When Ca-doped polar orthorhombic HfO2 (Pca2₁) with Ca on 6.25% of cation sites and charge-compensating vacancies on 3.12% of O sites (ε_xx = ε_yy = -2% referred to the polar phase's (001) plane, this phase's own lowest-energy orientation, one SQS realization, Hf30Ca2O62) is calculated with r2SCAN+rVV10, the average QTAIM atomic charge of Ca is 1.58 e, the average QTAIM atomic charge of Hf is 2.72 e and the average QTAIM atomic charge of O is -1.37 e.